First-principles data

formula & space group & method & calculated E$_g$^dir − E$_g$ (DD-RSH-CAM) [eV] \\
\hline
rock-salt LiCl & Fm$\bar{3}$m, #225 & DD-RSH-CAM & 0.00 \\
lime (CaO) & - & DD-RSH-CAM & 0.43 \\
KI & Cmcm, #63 & DD-RSH-CAM with spin-orbit coupling & 0.00 \\
NaYO2 & R-3m & DD-RSH-CAM with spin-orbit coupling & 0.00 \\
CaPb(BO3)2 & R-3 & DD-RSH-CAM with spin-orbit coupling & 0.62 \\
zinc-blende ZnSe & - & DD-RSH-CAM with spin-orbit coupling & 0.00 \\
Bi$_2$InS$_4$Cl & C2/m, #12 & DD-RSH-CAM with spin-orbit coupling & 0.07 \\
SrS$_2$ & I4/mcm, #140 & DD-RSH-CAM with spin-orbit coupling & 0.66 \\
CsLaSe2 & R-3m & DD-RSH-CAM with spin-orbit coupling & 0.35 \\
NaBiCl$_6$ & R$\bar{3}$, #148 & DD-RSH-CAM with spin-orbit coupling & 0.00 \\